Simulation summary

GaCoNb4 (Pm, No. 6) / r2SCAN meta-GGA / cell volume per atom: 16 Å^3/atom